compound & space group & system & theory & remark & result \\
\hline
TlSe-type In$_{0.5}$Ga$_{0.5}$Te & - & (100) in-plane biaxial strain of -1% & MACE-MPA-0 (machine-learned potential) & - & volume 31.1 Å³ per atom \\
Ni4Ag5 & I4/mmm & - & PBEsol+DMFT & - & calculated band gap 0.00 eV \\
Ti$_{2}$Rh$_{2}$ZnCu & C2/m & - & SCAN+rVV10 & doubtful: it includes the strain energy of another functional's geometry & energy of formation -0.62 eV per atom \\
RbMgAs & P4/nmm & on the lattice of RbMgSb & TASK & - & mean electron mass 0.24 electron masses \\
CaBiSe2Br & C2/m & +1.5% biaxial strain in the (001) plane, other dimensions held & HSE06 & - & calculated band gap 2.20 eV \\
MnRhAu & P4/nmm & - & PBEsol+DMFT & - & largest lasting moment of a d shell in the paramagnet 3.698 μB; largest instantaneous moment of a d shell 3.837 μB \\
Sc$_{2}$FeCo$_{3}$ & R$\bar{3}$m & (0001) in-plane biaxial strain of +0.8% & PBEsol & - & energy relative to the unstrained cell 0.969 meV/atom; mean in-plane stress, positive in tension 1.716 GPa \\
RhAgCu$_{2}$ & Pmm2 & - & SevenNet-0 (machine-learned potential) & - & shear modulus (Hill average) 32.34 GPa; Young's modulus (Hill average) 90.15 GPa; Poisson's ratio (Hill average) 0.394; longitudinal speed of sound in a polycrystal 4.322 km/s; transverse speed of sound in a polycrystal 1.808 km/s; elastic Debye temperature 251.6 K \\